Computed values

CaYSc2Se4 (space group #10) by DFT (r2SCAN) (remark: metallic, and in good metals electrons carry most of the heat) -> bulk-to-shear modulus ratio 1.73, P-wave velocity VP 5.24 km/s, sound velocity vT (shear mode) 2.99 km/s, average speed of sound 3.32 km/s, T_Debye 351 K, theoretical minimum κL 0.79 W/mK
alpha-zirconium nitride iodide (space group #59) by r²SCAN+rVV10 -> bulk modulus B0 42 GPa
CuCrSe2 (copper chromium diselenide) (space group #160) by DFT (r2SCAN) -> linear pressure coefficient of Eg 1.7 meV/GPa, calculated dE_g/d ln V -0.14 eV, calculated logarithmic volume derivative of the minimum direct bandgap -1.91 eV, normalized volume derivative of the magnetic moment, (V/M)(dM/dV) 0.61, bulk modulus 82.3 GPa
BaAg2ZrS4 (space group I222) by r²SCAN+rVV10 shifted to the HSE06 gap -> n (E ∥ a, λ = 589 nm) 2.77, refractive index along the b axis at 589 nm 2.92, refractive index n in the crystallographic c direction at λ = 589 nm 2.83
CaCu2GaGe (space group #44) by DFT (r2SCAN) -> unscreened intraband plasma energy 5.60 eV, minimum unscreened plasma energy over polarizations 4.90 eV, position of the lowest plasmon resonance 13.99 eV, absorptance averaged over the solar spectrum in the opaque limit 42 %, visible light transmission (VLT) through a 10 nm film 29 %, hyperbolic spectral bandwidth Δ(ħω) 0.00 eV
Ta3Mo2 (space group #139) by DFT (r2SCAN) -> elastic stiffness constant C11 362 GPa, elastic stiffness constant C12 157 GPa, elastic stiffness constant C13 169 GPa, elastic stiffness constant C33 353 GPa, elastic stiffness constant C44 47.1 GPa, elastic stiffness constant C66 46.1 GPa
HfZrNi4Ga2 (space group P-6m2) by DFT (r2SCAN) -> average Bader volume of Hf 13.4 Å3, average Bader volume of Zr 13.5 Å3, average Bader volume of Ni 14.5 Å3, average Bader volume of Ga 14.4 Å3
Ta6MoIr (space group #139) by DFT (r2SCAN) -> V/N 17.1 Å3/atom
Mn2Pd3Cu (space group #47) by DFT (r2SCAN) -> elastic stiffness constant C11 227 GPa, elastic stiffness constant C12 135 GPa, elastic stiffness constant C13 80.3 GPa, elastic stiffness constant C22 196 GPa, elastic stiffness constant C23 136 GPa, elastic stiffness constant C33 235 GPa
Zr3GeN (space group #63) by DFT (r2SCAN) -> elastic stiffness constant C44 89.0 GPa, elastic stiffness constant C55 122 GPa, elastic stiffness constant C66 132 GPa
Pd4AgAu (space group #65) by DFT (r2SCAN) -> average Bader volume of Pd 15.4 Å3, average Bader volume of Ag 14.7 Å3, average Bader volume of Au 17.8 Å3
Ag2RhBr6 (space group #162) by r²SCAN+rVV10 -> ρλ product along the least favorable axis 43.4 ×10⁻¹⁶ Ω m², transport spin polarization -79 %